{"formula": "SiO₂(101) (α-cristobalite, 4.9 single silanols/nm²)", "case": "band of the O-H stretch of OH bonded to Si (mixed with the O-H stretch of weakly hydrogen-bonded OH bonded to Si; one mode per cell) at the reacting site after the step O-SiMe3* + AlMe3 → O-AlMe2* + SiMe4 (earlier: SiMe3(NMe2) binds at O-H and loses NMe2 as HNMe2), 1.6 nm² cell", "xc": "r2SCAN+rVV10", "remark": "the product may have lower forms", "average length of the stretching bonds [angstrom]": 0.963, "Cartesian interatomic force constant along the bond [eV/Å²]": 48.8, "relative weight of the specified vibration in the band [%]": 76}
{"formula": "(0001)-oriented β-Si₃N₄ with 6.0 NH₂ and 6.0 NH surface species per nm²", "case": "band of the symmetric N-H stretch of hydrogen-bonded NH2 bonded to Hf and Si (one mode per cell) at the reacting site before the step N-HfCl3* + N2H4 → N-HfCl2(NHNH2)* + HCl (earlier: HfCl4 binds at N-H and loses Cl as HCl), 1.5 nm² cell", "xc": "rev-vdW-DF2", "average length of the stretching bonds [angstrom]": 1.031}
{"formula": "hydroxyl-terminated monoclinic HfO₂(1̄11) with 2.3 terminal and 2.3 bridged OH per nm²", "case": "band of the O-H stretch of hydrogen-bonded OH bonded to two Hf (2 modes per cell) at the reacting site before the step O-H* + MoOCl4 → O-MoOCl3* + HCl, 1.3 nm² cell", "xc": "r2SCAN+rVV10", "remark": "other bonds also changed, which the equation doesn't show", "average length of the stretching bonds [angstrom]": 0.997, "Cartesian interatomic force constant along the bond [eV/Å²]": 34.0, "H···O H-bond distance [angstrom]": 1.73}
{"formula": "H/Si(110) at 1 ML coverage (one H atop each surface Si)", "case": "band of the antisymmetric Si-C stretch of CH3 bonded to Si (mixed with the rock of CH3 bonded to Si; 2 modes per cell) at the reacting site after the step Si-H* + SiMe3(NMe2) → Si-SiMe3* + HNMe2, 1.3 nm² cell", "xc": "GGA-PBEsol", "remark": "the product may have lower forms", "average length of the stretching bonds [angstrom]": 1.878}